Simulation summary

With DFT-r2SCAN, we obtain for the Ar–vacancy complex in copper [Fm-3m] (Ar in 12-fold Cu coordination) a shortest Ar-Cu interatomic distance of 2.68 Å and an Ar offset from the closest perfect-lattice Cu position (a vacancy) of 0.00 Å.